Simulation summary

When neutral In_{i} in rhombohedral ordered In1.5Ga0.5O3 (R3) (pure-element reservoirs, 40-atom supercell) is calculated with DFT-PBE, the formation energy is 5.01 eV. We ran MACE-MPA-0 (machine-learned potential) on neutral O_{i} in orthorhombic InSc2N3 (Immm) (30-atom supercell under +2.4% (001) biaxial strain ({110} of the parent cubic lattice), pure-element chemical potentials) and found that its formation energy is 0.52 eV.